Computed values

Compound & Case & Theory & Remark & Segregation energy from a substitutional site in bulk NiAl (negative if bound) [eV] \\
\hline
NiAl (CsCl prototype), Σ3 (112)[11̄0] symmetric tilt grain boundary, S on Al site & solute at the most compressed Al site of the GB, 1 atom per 0.80 nm² & r2SCAN & not checked against measurements & -0.11 \\